At the optB86b-vdW on r²SCAN geometries level, Li dissolved in IrO₂ [P4₂/mnm, No. 136] (rich limits set by the pure elements or spontaneous vacancies, ignoring other compounds) (remark: the same calculation in r2SCAN missed its lab check; this route is in doubt) shows an equilibrium activation energy of diffusion by Ir vacancies, from its most stable site (Ir-rich) of 7.24 eV and an equilibrium activation energy of diffusion by Ir vacancies, from its most stable site (O-rich) of 4.41 eV. According to optB86b-vdW on r²SCAN geometries, Ru dissolved in IrSi [Pnma, No. 62] (rich limits set by the pure elements or spontaneous vacancies, ignoring other compounds) (remark: the same calculation in r2SCAN missed its lab check; this route is in doubt) has an equilibrium activation energy of diffusion by Ir vacancies, from its most stable site (Ir-rich) of 4.20 eV and an equilibrium activation energy of diffusion by Ir vacancies, from its most stable site (Si-rich) of 2.91 eV.